DFT results

TiTa2Nb5 (I4/mmm) was studied in r2SCAN, where its absorption cross section per unit volume of a small sphere in water from 400 to 700 nm equals 15 μm²/μm³ and its absorption cross section per unit volume of a small sphere in water from 700 to 1350 nm equals 4.0 μm²/μm³.